DFT results

## RuSi in Pm-3m, Hf migration by the vacancy mechanism, on Si's site, paired with a vacancy of Si
PBEsol on r²SCAN geometries results
remark: not checked against measurements; activation energies built on it missed their lab check
barrier to long-range 3D migration: 3.86 eV
highest saddle-point energy for solute jumps, relative to the most stable solute–vacancy pair: 3.86 eV

## diffusion of the pair of substitutional Mn and a vacancy on Al sites along the Σ3 (111)[1-10] symmetric tilt grain boundary in CsCl-type RhAl
r2SCAN meta-GGA results
remark: not checked against measurements
energy barrier to migration along [1-10]: 2.40 eV
energy barrier to migration along [11-2]: 2.40 eV
lowest-direction migration energy relative to bulk: -0.32 eV
migration barrier in the easiest direction minus the bulk's, plus the segregation energy: -1.08 eV

## C-type O3Sc2, N diffusing interstitially, path: the lowest for long-range travel, charge +3
DFT (PBEsol) results
remark: not checked against measurements
migration energy: 0.52 eV

## AlSc in Pm-3m, no. 221, vacancy-assisted Bi migration, occupying the Al lattice site, associated with a missing Al atom
r2SCAN meta-GGA results
remark: not checked against measurements; the whole cell distorts, so it may depend on the cell's size; an upper bound; activation energies built on it missed their lab check
barrier to long-range 3D migration: 2.69 eV
highest saddle-point energy for solute jumps, relative to the most stable solute–vacancy pair: 1.94 eV

## diffusion of the interstitial N along the Σ7 (321)[-111] symmetric tilt grain boundary in CsCl-type NiAl
r2SCAN meta-GGA results
remark: not checked against measurements
energy barrier to migration along [-111]: 0.72 eV
energy barrier to migration along [1-45]: 1.68 eV
lowest-direction migration energy relative to bulk: 0.18 eV
migration barrier in the easiest direction minus the bulk's, plus the segregation energy: -0.97 eV

## diffusion of B on interstitial sites along the (113) twin boundary in TiSi2 of C54 type, a shortest, c longest
RPBE results
remark: not checked against measurements
energy barrier to migration along [1-10]: 1.16 eV
Em in the plane, perpendicular to [1-10]: 1.55 eV
lowest-direction migration energy relative to bulk: -0.44 eV
migration barrier in the easiest direction minus the bulk's, plus the segregation energy: -1.16 eV

## Si2Zr in Cmcm, no. 63, V(Zr) migration, self-diffusion, cell setting c < a < b
optB86b-vdW on r²SCAN geometries results
remark: not checked against measurements; a lower path may be missing; activation energies built on it missed their lab check
Em in the (010) plane: 5.31 eV
upper bound on the 3D migration barrier: 5.33 eV

## Nb, vacancy-mediated vanadium diffusion on the Nb sublattice, path: the lowest for long-range travel
r2SCAN meta-GGA results
remark: an unconfirmed saddle
migration energy: 0.82 eV

## RuTi in Pm-3m, no. 221, vacancy-assisted Re migration, occupying the Ti lattice site, associated with a missing Ti atom
PBEsol on r²SCAN geometries results
remark: not checked against measurements; activation energies built on it missed their lab check
barrier to long-range 3D migration: 3.75 eV
highest saddle-point energy for solute jumps, relative to the most stable solute–vacancy pair: 3.75 eV

## diffusion of the pair of substitutional Sn and a vacancy on Si sites along the (112)[1-10] symmetric tilt grain boundary in C11b MoSi2
DFT (PBEsol) results
remark: not checked against measurements
energy barrier to migration along [1-10]: 2.82 eV
energy barrier to migration along [11-1]: 4.13 eV
lowest-direction migration energy relative to bulk: 1.96 eV
migration barrier in the easiest direction minus the bulk's, plus the segregation energy: -1.31 eV

## NTa in P-6m2, no. 187, vacancy-assisted Na migration, occupying the Ta lattice site, associated with a missing Ta atom
r2SCAN meta-GGA results
remark: not checked against measurements; a structure wasn't relaxed in its final electronic state; activation energies built on it missed their lab check
Em in the (001) plane: 3.18 eV
upper bound on the 3D migration barrier: 4.66 eV
highest saddle-point energy for solute jumps, relative to the most stable solute–vacancy pair: 0.76 eV